First-principles data

ωB97X-D3(BJ) run on gaseous Nb(vinyl)Cl4⁺, doublet, rearranged, cation of: tetrachloro(vinyl)niobium finished: distance between the closest pair of niobium and carbon atoms = 2.339 Å, distance between the closest pair of niobium and chlorine atoms = 2.220 Å